Simulation summary

At the DFT-PBEsol level, Al2YSc3N6 (P-3m1) (remark: without LO-TO splitting) shows a highest optical phonon frequency at Γ of 692 cm^-1.
As measured, SrLi2SiS4 (I-42m) has a band gap of 3.94 eV (tetragonal). At the DFT-r2SCAN level, SrLi2SiS4 (I-42m) shows a theoretical band gap of 3.19 eV.
At the r²SCANh level, ZnCsP (P6_3/mmc) shows a theoretical minimum direct band gap of 1.585 eV.
At the DFT-r2SCAN level, Cu2PrB2 (Fmmm) shows a D(E) averaged from about 0.4 eV below to about 0.4 eV above E_F of 0.675 states/eV per atom, a spin polarisation near the Fermi level of 53.30 % and a maximum spin magnetic moment on a single atom of 1.870 Bohr magnetons.
According to PET-OMat-S (machine-learned potential), MoNb5CN5 (P3m1) has a wavenumber of the lowest-lying optical phonon at the Brillouin zone centre (negative if imaginary) of 85.50 cm^-1.
According to SevenNet-l3i5 (machine-learned potential), AlBiO2S (P4mm) (remark: without LO-TO splitting) has a highest optical phonon frequency at Γ of 543 cm^-1.
According to DFT-PBEsol, LuNaTe2 (R-3m) (remark: without LO-TO splitting) has a highest optical phonon frequency at Γ of 158 cm^-1.
According to DFT-HSE06, BiCaS3 (C2/m) (remark: without LO-TO splitting) has a highest optical phonon frequency at Γ of 453 cm^-1.
At the PET-OMAD-S (machine-learned potential) level, CdMgO2 (R-3m) (biaxially strained by +1.6% in the (0001) plane) shows an isotropic average of the lattice thermal conductivity tensor at 300 K of 5.976 W m-1 K-1, a lattice thermal conductivity κ_⊥ (normal to c) at 300 K of 6.068 W m-1 K-1, a c-axis κ_lat at 300 K of 5.792 W m-1 K-1 and a mean κ_lat of the monoisotopic crystal at T = 300 K of 6.081 W m-1 K-1.
According to DFT-r2SCAN, V2NiSi (P4/mmm) has a D(E) averaged from about 0.2 eV below to about 0.2 eV above E_F of 0.775 states/eV per atom and an average v_F of 3.226 10⁵ m/s.
At the r²SCAN+rVV10 level, HfSeTe (P3m1) (under an applied pressure of 1.5 GPa) shows a D(E) averaged from about 0.2 eV below to about 0.2 eV above E_F of 0.117 states/eV per atom.
According to MACE-MPA-0 (machine-learned potential), LaZrPd2 (P4/mmm) has a V/N of 21.8 Å^3/atom.
At the DFT-PBEsol level, InSbO3 (R3m) shows a wavenumber of the lowest-lying optical phonon at the Brillouin zone centre (negative if imaginary) of 122.2 cm^-1, a mean high-frequency relative permittivity of 4.493, an orientationally averaged refractive index in the long-wavelength limit of 2.120 and a birefringence Δn (n_e − n_o) of -0.079.
According to DFT-PBEsol, Bi4Mg5Sr (P-3m1) (remark: without LO-TO splitting) has a highest optical phonon frequency at Γ of 231 cm^-1.
According to WC, Ca3Mg (Pm-3m) has a ΔE_f of -0.01 eV/atom.
At the LAK level, In2Al2SbAs3 (P-4m2) shows an electron effective mass m* of 0.07 m0.
At the HSE12 level, InCu2Mg3 (P4/mmm) shows a D(E) averaged from about 0.2 eV below to about 0.2 eV above E_F of 0.259 states/eV per atom.
At the DFT (LDA) level, Al5Ti (C2/m) (using the NiAl5 cell parameters) shows a D(E) averaged from about 0.2 eV below to about 0.2 eV above E_F of 0.699 states/eV per atom.
At the DFT-HSE06 level, Pt2ZrHfSe4Te4 (C2/m) (remark: doubtful: it includes the strain energy of another functional's geometry) shows a ΔE_f of -0.71 eV/atom.
According to DFT-r2SCAN, Au2TiMgSi2 (P-6m2) has a V/N of 16.7 Å^3/atom.
According to rVV10, YLiCl4 (C2/m) (ε_[010] = +1%, uniaxial) has a wavenumber of the lowest-lying optical phonon at the Brillouin zone centre (negative if imaginary) of 66.69 cm^-1.
At the DFT-r2SCAN level, K4RbCsTe2H2 (I4/mmm) (ε_[110] = -4.5%, uniaxial) (remark: without LO-TO splitting) shows a highest optical phonon frequency at Γ of 863 cm^-1.
At the DFT-PBEsol level, ZrTiSSe3 (P3m1) shows a D(E) averaged from about 0.2 eV below to about 0.2 eV above E_F of 0.178 states/eV per atom.
At the evGW0@r²SCAN level, PbSrBa2Se4 (P2/m) ((001) plane strained biaxially by +2.25%, remaining dimensions unchanged) shows a theoretical minimum direct band gap of 3.192 eV.